DFT results

Task: estimate the r2SCAN result for a neutral iron antisite on the silicon site in FeAlSi (I4mm, No. 107) (supercell size: 27 atoms).
Answer: average nearest-neighbor outward relaxation at the defect site -0.003 Å and largest displacement magnitude among host-lattice atoms 0.133 Å

Q: What does r2SCAN give for a neutral vacancy on the platinum sublattice (6-fold site) in SrPt4B (P6/mmm, No. 191) (supercell size: 36 atoms)?
A: The average nearest-neighbor outward relaxation at the defect site is -0.003 Å and the largest displacement magnitude among host-lattice atoms is 0.109 Å.